Simulation summary

DFT (LDA) run on In2PAs (Cm), C substituting for P (site 1 of 4), 1 in 8 (remark: doubtful: it includes the strain energy of another functional's geometry) finished: ΔE_sub = 3.38 eV
DFT-HSE06 run on orthorhombic ordered Sn0.75Ge0.25O2 (Immm), (001) surface, 10.0 Å thin film finished: calculated band gap = 2.43 eV
DFT-PBEsol run on monoclinic YCuAl2 (C2/m), point defect Ta_Y (20-fold site), 1 out of 9 finished: DOS within ~0.4 eV of E_F = 0.516 states/eV per atom
DFT-HSE06 run on Pd12CuIn3 (P4/mmm), Cd substituting for In (site 1 of 2), 1 in 6 finished: ΔE_sub = 0.93 eV